r2SCAN shifted to the HSE06 gap predicts that ThTl₃F₇ (space group Cm, no. 8) has a photon energy hν at the 1 per micron onset of direct absorption of 5.40 eV, a calculated optical absorption onset relative to Eg of 0.22 eV, a photon energy hν at the 10 per micron onset of direct absorption of 5.48 eV, a direct optical absorption coefficient α at λ = 589 nm of 0.00 per μm and a theoretical maximum power conversion efficiency of a 0.5 μm thick solar cell from direct absorption of 0.0 %.
r2SCAN+rVV10 shifted to the HSE06 gap predicts that KLi₂O₃H₃ (space group P2₁/m, no. 11) has a photon energy hν at the 1 per micron onset of direct absorption of 6.68 eV, a calculated optical absorption onset relative to Eg of 0.05 eV, a photon energy hν at the 10 per micron onset of direct absorption of 7.38 eV, a direct optical absorption coefficient α at λ = 589 nm of 0.00 per μm and a theoretical maximum power conversion efficiency of a 0.5 μm thick solar cell from direct absorption of 0.0 %.
r2SCAN+rVV10 shifted to the HSE06 gap gives C₁₂H₁₄O₆ (space group P2₁/c, no. 14) a photon energy hν at the 1 per micron onset of direct absorption of 3.21 eV, a calculated optical absorption onset relative to Eg of 0.04 eV, a photon energy hν at the 10 per micron onset of direct absorption of 3.21 eV, a direct optical absorption coefficient α at λ = 589 nm of 0.00 per μm and a theoretical maximum power conversion efficiency of a 0.5 μm thick solar cell from direct absorption of 1.8 %.
r2SCAN shifted to the HSE06 gap gives AmBa₂SbO₆ (space group R3̄, no. 148) a photon energy hν at the 1 per micron onset of direct absorption of 2.79 eV, a calculated optical absorption onset relative to Eg of 0.08 eV, a photon energy hν at the 10 per micron onset of direct absorption of 3.21 eV, a direct optical absorption coefficient α at λ = 589 nm of 0.00 per μm and a theoretical maximum power conversion efficiency of a 0.5 μm thick solar cell from direct absorption of 6.8 %.
r2SCAN shifted to the HSE06 gap gives GdTeO₃Br (space group Pnma, no. 62) a photon energy hν at the 1 per micron onset of direct absorption of 4.97 eV, a calculated optical absorption onset relative to Eg of 0.02 eV, a photon energy hν at the 10 per micron onset of direct absorption of 5.02 eV, a direct optical absorption coefficient α at λ = 589 nm of 0.00 per μm and a theoretical maximum power conversion efficiency of a 0.5 μm thick solar cell from direct absorption of 0.0 %.
r2SCAN shifted to the HSE06 gap with spin–orbit coupling predicts that LaPbNaBr₆ (space group P3̄1c, no. 163) has a photon energy hν at the 1 per micron onset of direct absorption of 3.87 eV, a calculated optical absorption onset relative to Eg of 0.37 eV, a photon energy hν at the 10 per micron onset of direct absorption of 4.06 eV, a direct optical absorption coefficient α at λ = 589 nm of 0.00 per μm and a theoretical maximum power conversion efficiency of a 0.5 μm thick solar cell from direct absorption of 0.1 %.
r2SCAN shifted to the HSE06 gap gives PbBi₆O₂₀P₄ (space group P1̄, no. 2) a photon energy hν at the 1 per micron onset of direct absorption of 4.85 eV, a calculated optical absorption onset relative to Eg of 0.15 eV, a photon energy hν at the 10 per micron onset of direct absorption of 5.24 eV, a direct optical absorption coefficient α at λ = 589 nm of 0.00 per μm and a theoretical maximum power conversion efficiency of a 0.5 μm thick solar cell from direct absorption of 0.0 %.
r2SCAN+rVV10 shifted to the HSE06 gap gives LaTlP₂S₆ (space group P2₁/c, no. 14) a photon energy hν at the 1 per micron onset of direct absorption of 3.58 eV, a calculated optical absorption onset relative to Eg of 0.09 eV, a photon energy hν at the 10 per micron onset of direct absorption of 3.96 eV, a direct optical absorption coefficient α at λ = 589 nm of 0.00 per μm and a theoretical maximum power conversion efficiency of a 0.5 μm thick solar cell from direct absorption of 0.9 %.
r2SCAN+U+rVV10 shifted to the HSE06 gap predicts that CdCl2-type NiCl₂ has a photon energy hν at the 1 per micron onset of direct absorption of 4.56 eV, a calculated optical absorption onset relative to Eg of 0.32 eV, a photon energy hν at the 10 per micron onset of direct absorption of 4.77 eV, a direct optical absorption coefficient α at λ = 589 nm of 0.00 per μm and a theoretical maximum power conversion efficiency of a 0.5 μm thick solar cell from direct absorption of 0.0 %.
r2SCAN shifted to the HSE06 gap predicts that ordered Cs₀.₅K₀.₅GaH₄ (space group R3̄, no. 148) has a photon energy hν at the 1 per micron onset of direct absorption of 6.21 eV, a calculated optical absorption onset relative to Eg of 0.22 eV, a photon energy hν at the 10 per micron onset of direct absorption of 6.38 eV, a direct optical absorption coefficient α at λ = 589 nm of 0.00 per μm and a theoretical maximum power conversion efficiency of a 0.5 μm thick solar cell from direct absorption of 0.0 %.
r2SCAN shifted to the HSE06 gap gives PdHgCs₂F₆ (space group I4/mmm, no. 139) a photon energy hν at the 1 per micron onset of direct absorption of 3.16 eV, a calculated optical absorption onset relative to Eg of 0.21 eV, a photon energy hν at the 10 per micron onset of direct absorption of 3.25 eV, a direct optical absorption coefficient α at λ = 589 nm of 0.00 per μm and a theoretical maximum power conversion efficiency of a 0.5 μm thick solar cell from direct absorption of 2.8 %.
r2SCAN shifted to the HSE06 gap gives SrCF (space group C2/m, no. 12) a photon energy hν at the 1 per micron onset of direct absorption of 5.66 eV, a calculated optical absorption onset relative to Eg of 0.65 eV, a photon energy hν at the 10 per micron onset of direct absorption of 5.75 eV, a direct optical absorption coefficient α at λ = 589 nm of 0.00 per μm and a theoretical maximum power conversion efficiency of a 0.5 μm thick solar cell from direct absorption of 0.0 %.
r2SCAN+rVV10 shifted to the HSE06 gap predicts that NaCsO (space group P4/nmm, no. 129) has a photon energy hν at the 1 per micron onset of direct absorption of 3.58 eV, a calculated optical absorption onset relative to Eg of 0.06 eV, a photon energy hν at the 10 per micron onset of direct absorption of 4.43 eV, a direct optical absorption coefficient α at λ = 589 nm of 0.00 per μm and a theoretical maximum power conversion efficiency of a 0.5 μm thick solar cell from direct absorption of 0.9 %.
r2SCAN shifted to the HSE06 gap gives PbLi₂TeO₆ (space group Pnn2, no. 34) a photon energy hν at the 1 per micron onset of direct absorption of 3.62 eV, a calculated optical absorption onset relative to Eg of 0.54 eV, a photon energy hν at the 10 per micron onset of direct absorption of 4.23 eV, a direct optical absorption coefficient α at λ = 589 nm of 0.00 per μm and a theoretical maximum power conversion efficiency of a 0.5 μm thick solar cell from direct absorption of 1.4 %.
r2SCAN+rVV10 shifted to the HSE06 gap predicts that CSO₃ClF₃ (space group P2₁/c, no. 14) has a photon energy hν at the 1 per micron onset of direct absorption of 6.64 eV, a calculated optical absorption onset relative to Eg of 0.03 eV, a photon energy hν at the 10 per micron onset of direct absorption of 7.40 eV, a direct optical absorption coefficient α at λ = 589 nm of 0.00 per μm and a theoretical maximum power conversion efficiency of a 0.5 μm thick solar cell from direct absorption of 0.0 %.
r2SCAN+rVV10 shifted to the HSE06 gap gives Cs2MgBr3Cl (space group Immm) a photon energy hν at the 1 per micron onset of direct absorption of 5.51 eV, a calculated optical absorption onset relative to Eg of 0.17 eV, a photon energy hν at the 10 per micron onset of direct absorption of 6.45 eV, a direct optical absorption coefficient α at λ = 589 nm of 0.00 per μm and a theoretical maximum power conversion efficiency of a 0.5 μm thick solar cell from direct absorption of 0.0 %.